Computed values

an optimally tuned hybrid (PBE-based) run on K2NaInF6 (Fm-3m) finished: tuned fraction of short-range exact exchange = 43.1 %, spread of the Wannier function used for tuning = 0.64 Å²